formula & space group & theory & electrons per atom (filled shells, La 5d) & band centre from the Fermi level (filled shells, La 5d) [eV] & electrons per atom (filled shells, La 4f) & band centre from the Fermi level (filled shells, La 4f) [eV] & electrons per atom (filled shells, Pd 4d) & band centre from the Fermi level (filled shells, Pd 4d) [eV] \\
\hline
LaMg$_{4}$Pd & Pmma, #51 & r²SCAN & 2.8 & -1.31 & 0.1 & -1.13 & 9.6 & -3.41 \\